Simulation summary

Task: estimate the ωB97M-V//r2SCAN+rVV10 result for the ligand transfer F* + SiHCl(CH3)2 → Cl* + SiHF(CH3)2, which hands Cl to the added Zn atom (originally bonded to 5 F) on ZnF2(110) with a single ZnF2 unit added (surface area of 1.65 nm² per cell) (remark: not checked against measurements).
Answer: energy of the most stable bound state found, relative to the separated reactants -1.69 eV

Task: estimate the transition-state theory on ωB97M-V//PBE0-D3(BJ) result for the gas-phase reaction Y(OMe)3 → YH(OMe)2 + HCHO (remark: not checked against measurements; the saddle lies below the separated products).
Answer: log10 of the high-pressure-limit rate constant in s⁻¹ at 200 °C -10.6, log10 of the high-pressure-limit rate constant in s⁻¹ at 300 °C -5.5 and log10 of the high-pressure-limit rate constant in s⁻¹ at 400 °C -1.9

Q: What does PBE0-D3(BJ) on r2SCAN+rVV10 geometries give for the reaction Si-H + HCl → Si-Cl + H2 of one molecule with one Si-H bond in Si-rich a-SiN:H with 13 at.% H (Si52N56H16 model) (representative Si–H bond (1.49 Å) at an Si with 1 H, 1 N and 2 Si neighbours, the leaving H having 1 Si neighbours) (remark: not checked against measurements; the glass is a bond-switching model)?
A: The energy of the unreacted molecule adjacent to the bond vs. the isolated molecule and guest-free glass is -0.18 eV.

Q: What does LAK on r2SCAN geometries give for an O atom (bonded to 1 In and 2 Ga; 3.71 Å from the defect) at an O vacancy holding one H (charge -1; as H on metal; the missing O was bonded to 1 In, 1 Ga and 1 Zn; nearest metals In at 1.6 Å, Zn at 1.9 Å, Ga at 2.1 Å, Ga at 3.1 Å and Ga at 3.3 Å) in amorphous In-Ga-Zn oxide (In:Ga:Zn = 1:2:1) (remark: such values missed their lab check; a learned potential made the glass; it may ionize in a larger cell; metals trap two of the electrons, and in HSE06 such forms are almost never as stable as charge +1; includes a lasting rearrangement of the glass)?
A: The ¹⁷O NMR quadrupolar coupling parameter C_Q is -2.89 MHz.